Computed values

crystal; space group; theory; principal plasma energy ratio ħω_p,mid/ħω_p,max; solar-weighted absorptance of a planar surface [%]; visible light transmission (VLT) at 10 nm film thickness [%]; LSPR quality factor −ε′/ε″ (λ = 633 nm); optical reflectance for 633 nm light [%]; reflectance contrast between polarisations at 633 nm [points]
NaCu2; Fd-3m; r2SCAN meta-GGA; 1; 28; 37; 0.90; 68; 0